Calculated properties

Crystal	Symmetry	System	Theory	Remark	Result
gas-phase oxidative addition NbHCp2 + HI → NbH2Cp2I	-	-	ωB97X-D3(BJ)	-	first reactant's Hirshfeld charge on niobium 0.39 e; d(I–H) of the reacting bond in the second reactant 1.61 Å; Mayer's bond order for the reacting iodine-hydrogen bond in the second-listed reactant 0.99; Hirshfeld charge of the iodine atom in the second reactant -0.06 e
alpha-quartz SiO₂	-	C replacing O complexed with a vacant O site (C(O)–Va(O)), net spin moment: 1 μB for charge +3, 0 μB for charge +2, metastable defect configuration for charge +2	DD-r2SCAN	one charge is never the lowest (negative U); a lower electronic state was found; the pair isn't bound at some charges; an unsure charge correction; one vibration describes it poorly; such barriers missed their lab check, and real ones can be far lower	Marcus barrier for conduction-band electron capture by the +3 charge state 1.87 eV; classical hole trapping barrier from configuration-coordinate potential energy curves, defect charge +2 before capture 1.30 eV; Marcus barrier for valence-band hole capture by the +2 charge state 0.26 eV
cubic GaAs	#216	substitutional Au on the Ga site at the Ga-core 30° Shockley partial, Burgers vector 1/6⟨112⟩, line along ⟨110⟩, glide plane (111), core structure: glide set, with its core atoms paired along the line, one defect per 16.0 Å of line	r2SCAN	-	distance between Au and its closest neighboring atom at the core, charge 0 2.43 Å; Löwdin Q(Au), core site, charge state 0 0.66 e; lowest-energy site to core center distance (q = 0) 0.7 Å; percentage excess in Voronoi volume, in the pristine core, at its preferred site in charge state 0 -0.4 %
In-Ga-Zn oxide (amorphous, 1:3:6 metal atomic ratio)	-	In atom (bonded to 5 O; to 6 O without the defect; 2.21 Å from the defect) at an O vacancy (charge 0; the missing O was bonded to 1 In, 1 Ga and 2 Zn; nearest metals Zn at 1.6 Å, Zn at 1.7 Å, In at 2.2 Å, Ga at 2.4 Å and Zn at 2.8 Å)	LAK on r2SCAN geometries	such values missed their lab check, which had only other elements; a learned potential made the glass	¹¹⁵In NQCC (C_Q) -273 MHz
cubic OsAl	#221	Ag replacing Al (Ag(Al))	RPBE on r2SCAN geometries	not checked against measurements	dissolution energy of Ag with elemental bulk Ag and Al as reference states 3.47 eV
OH⁻-mediated aqueous cleavage, with N(CH₃)₄⁺, of the Si-Si bond of Si(OH)₂-Si on a cage edge, in a ten-atom silicon cluster model capped with H mimicking a (100) face	-	reactants plus 3 explicit H2O, preformed etchant complex conc. 1 M, associative mechanism	LC-ωPBE-D3(BJ)/SMD//B3LYP-D4	this method missed its lab check; the change with temperature is unreliable	decadic logarithm of the Eyring–Polanyi rate per bond in s⁻¹ at 80 °C with the pre-formed etchant complex at 1 mol dm⁻³ 4.2
amorphous In-Ga-Zn oxide (In:Ga:Zn = 3:2:1)	-	In atom (bonded to 6 O; 3.34 Å from the defect) at an O vacancy holding one H (charge -1; as H on metal; the missing O was bonded to 2 In and 1 Ga; nearest metals In at 1.9 Å, In at 2.1 Å, Ga at 2.4 Å, Ga at 3.3 Å and Ga at 3.4 Å)	r2SCAN	such values missed their lab check, which had only other elements; a learned potential made the glass; it may ionize in a larger cell; metals trap two of the electrons, and in HSE06 such forms are almost never as stable as charge +1	¹¹⁵In NQCC (C_Q) -202 MHz; η (EFG) 0.34
gaseous Ti(SiH3)Cl3	-	name: trichloro(silyl)titanium	binary-encounter-Bethe (BEB) theory on G0W0 levels//ωB97X-D3(BJ)	not checked against measurements	peak electron-impact total ionization cross section (TICS) 18.2 Å²; electron energy E_max at peak ionization cross section 68 eV